First-principles data

Q: What does r2SCAN+rVV10 give for monoclinic MoO2 (010)/cubic LaRh2 (111)?
A: The ideal work of separation (W_sep) is 2.49 J m⁻², the shortest interatomic distance across the interface is 2.12 Å and the contact potential difference V_CPD is 3.16 eV.

Q: What does r2SCAN+rVV10 give for P42/mnm MgF2(100) on Fd-3m Ge(100)?
A: The ideal work of separation (W_sep) is 0.390 J m⁻², the shortest interatomic distance across the interface is 2.12 Å and the interface dipole barrier is 0.448 eV.

Task: estimate the r2SCAN+rVV10 result for cubic TiC (100)/tetragonal HfGeO4 (001) (remark: this method failed a lab check: work of separation).
Answer: ideal work of separation (W_sep) 1.01 J m⁻²

Q: What does r2SCAN+rVV10 give for tetragonal In (101)/cubic NdB6 (111), coincidence cell 2?
A: The ideal work of separation (W_sep) is 0.926 J m⁻², the shortest interatomic distance across the interface is 2.44 Å and the contact potential difference V_CPD is -0.118 eV.